According to optB88-vdW//rev-vdW-DF2, the reaction Ir(C2H4)2(acac)* → Ir(C2H4)2* + acac* on Ir(211) precovered with 1.6 acac per nm² (1.82 nm² cell, acac: acetylacetonate) (remark: the same calculation in rev-vdW-DF2 missed its lab check on clean surfaces' barriers; the layer has a lower arrangement that the search missed; the layer rearranges into a higher form than its reference, and a lower one may exist; the search may have missed a lower arrangement of the layer; DFT didn't follow the whole path) has an activation barrier from the adsorbed reactant of 0.38 eV, an energy of the transition state relative to the gas-phase reactant of -2.22 eV and an energy of the transition state less that on the clean surface, both relative to the gas of 0.95 eV.

At the r2SCAN+rVV10//rev-vdW-DF2 level, the elementary step MoCl5* → MoCl4* + Cl* on CO-covered Mo(110) with 5.3 preadsorbed CO per nm² (1.12 nm² cell) (remark: the same calculation in rev-vdW-DF2 missed its lab check on clean surfaces' barriers; an adsorbed state may be short-lived; it may split as it lands) shows an activation barrier from the adsorbed reactant of 0.20 eV.

According to rev-vdW-DF2, the elementary step RhCl(CO)2* → RhCl(CO)* + CO* over Rh(211) in the presence of 7.5 preadsorbed CH3 species per nm² (1.07 nm² cell) (remark: this method missed its lab check on clean surfaces' barriers; the layer rearranges into a higher form than its reference, and a lower one may exist) has an activation barrier from the adsorbed reactant of 0.45 eV, an energy of the transition state relative to the gas-phase reactant of -1.53 eV and an energy of the transition state less that on the clean surface, both relative to the gas of 2.81 eV.

According to rev-vdW-DF2, H transfer from adsorbed CH3CH2OH to the surface, leaving adsorbed CH3CHOH, on Ru(0001) already bearing 1.9 MeCp ligands per square nanometer (1.59 nm² cell) (remark: this method missed its lab check on clean surfaces' barriers) has an activation barrier from the adsorbed reactant of 0.89 eV and a reverse activation barrier from the separately adsorbed products of 1.10 eV.